Calculated properties

2H-tungsten disulfide, vacancy-H pair (V(W)–H(i)), 2H polytype, at the measured lattice, charge -2, Cs symmetry, local vibrational mode: the 2nd highest of 3, a bend or wag of H across its bond to S | r²SCAN | fractional contribution of the defect's hydrogen atom to the kinetic energy of the mode 0.96 | normalized kinetic energy distribution (KED) weight in the mode for a neighboring S atom 1.35 Å away from the defect's H 0.03 | angle of the mode eigenvector to the crystallographic c axis at the defect's hydrogen atom 46 degrees